Computed values

Task: estimate the r2SCAN, at 300 K with vibrations result for Zr₂SnC MAX phase.
Answer: vibrationally corrected r²SCAN volume at 300 K 18.24 Å^3/atom

Task: estimate the r2SCAN+rVV10, from the Fermi surface result for Y5Hg2Te2 in Cmce.
Answer: ⟨ħω_p⟩ 1.14 eV